| Crystal | Case | Method | Remark | Segregation energy from the Mo lattice interior, most stable bulk site as reference (negative = stable segregation) [eV] |
|---|---|---|---|---|
| B diffusion along the coincidence interface of Mo(001) with TiN(001) | 8:9 supercell match, relative rotation 45°, with the strain (-0.7% and -0.7%) applied to TiN | PBEsol | the same calculation in r2SCAN missed its lab check; an idealized interface | -2.90 |